Simulation summary

HfTi2NiSi4 [Pm], -2% biaxial strain in the (010) plane
functional: GGA-PBEsol
DOS within ~0.2 eV of E$_{F}$: 0.516 states/eV per atom
E$_{strained}$ − E$_{unstrained}$: 8.896 meV atom⁻¹
average of the two in-plane principal stresses (tension taken as positive): -4.964 GPa

TaNbN2 [Pmm2], at 6 GPa
functional: GGA-PBE
DOS within ~0.2 eV of E$_{F}$: 0.065 states/eV per atom

ThAl2 [P6/mmm]
functional: r²SCAN
DOS within ~0.2 eV of E$_{F}$: 0.205 states/eV per atom
Fermi-surface average of v$_{F}$: 4.431 10⁵ m/s

AuCuSn$_{2}$ [P$\bar{3}$m1, #164], +3% (10$\bar{1}$0) biaxial strain
functional: LDA
DOS within ~0.2 eV of E$_{F}$: 0.338 states/eV per atom
Fermi-surface average of v$_{F}$: 10.89 10⁵ m/s